{"formula": "SnInAu", "sg": "C2/m", "case": "(001) surface plane, film thickness 17.4 Å", "xc": "DFT (PBE)", "nearest-neighbor distance averaged over all atoms [Å]": 2.869, "height difference between the highest and lowest nuclei in the film [Å]": 14.56, "minimum interatomic distance [Å]": 2.819}
{"formula": "B-tantalum pentoxide", "case": "(001) surface plane, film thickness 13.4 Å", "xc": "DFT (PBEsol)", "ionization potential [eV]": 8.44}
{"formula": "CdCs2F4", "sg": "I4/mmm", "xc": "PBE+D3(BJ)", "bulk elastic modulus [GPa]": 39}
{"formula": "CdPbTe2", "sg": "R-3m", "case": "(11-20) surface plane, film thickness 4.4 Å", "xc": "DFT (PBEsol)", "ionization potential [eV]": 4.90}
{"formula": "chalcopyrite silver indium sulfide", "case": "Zn-on-Ag substitution, site fraction 1/8", "xc": "DFT (r2SCAN)", "a-axis lattice constant [Å]": 5.848, "c [Å]": 11.47, "mean distance between the dopant and its 4 nearest neighbours [Å]": 2.388, "change in average atomic volume [%]": -0.266}
{"formula": "Cd2SSe", "sg": "P3m1", "case": "(11-20) surface plane, film thickness 4.2 Å", "xc": "DFT (PBE)", "electron affinity χ [eV]": 3.69}
{"formula": "CoNiGe2", "sg": "Pmn21", "case": "neutral Ni-on-Co antisite, 32-atom cell", "xc": "DFT (PBEsol)", "density of states N(E) averaged over approximately EF ± 0.4 eV [states/eV per atom]": 0.414}
{"formula": "VWO4", "sg": "Cmmm", "xc": "DFT (PBE)", "magnetization M [μB per atom]": 0.35}
{"formula": "AuCu3-type In3Sc", "case": "neutral Sc monovacancy, 32-atom simulation cell", "xc": "DFT (PBEsol)", "density of states N(E) averaged over approximately EF ± 0.4 eV [states/eV per atom]": 0.469}
{"formula": "Zn2SSe", "sg": "P-4m2", "case": "neutral antisite Zn on the S sublattice, 32-atom simulation cell", "xc": "DFT (PBEsol)", "average outward displacement of the defect's nearest neighbors [Å]": 0.110, "max. displacement of host atoms [Å]": 0.233}
{"formula": "InSn", "sg": "C2/m", "case": "(010) surface, 6.6 Å film", "xc": "SevenNet-l3i5 (machine-learned potential)", "surface energy γ [J/m^2]": 0.21}
{"formula": "zinc-blende AlAs", "sg": "F-43m", "case": "neutral Al interstitial, 54-atom cell, Al-rich", "xc": "SevenNet-l3i5 (machine-learned potential)", "defect formation enthalpy ΔHf [eV]": 2.12}
{"formula": "Al6CuRu2", "sg": "C2/m", "xc": "DFT (r2SCAN)", "a-axis lattice constant [Å]": 8.951, "b-axis lattice constant [Å]": 3.131, "c [Å]": 9.450, "theoretical density [g/cm^3]": 5.723, "nearest-neighbor distance averaged over all atoms [Å]": 2.574, "β (conventional cell) [degrees]": 110.5}
{"formula": "rock-salt MnO", "sg": "Fm-3m", "case": "neutral O interstitial, 32-atom cell", "xc": "DFT (PBEsol)", "remark": "not the ground state; doubtful", "maximum atom-resolved spin moment [μ_B]": 4.135}
{"formula": "columbite-type tin dioxide", "case": "(100) surface plane, film thickness 4.8 Å", "xc": "PW91", "remark": "doubtful: it includes the strain energy of another functional's geometry", "surface energy γ [J/m^2]": 1.57}
{"formula": "Sb4Se3Te3", "sg": "C2/m", "case": "(010) surface plane, film thickness 4.2 Å", "xc": "revPBE", "ionization potential [eV]": 5.05}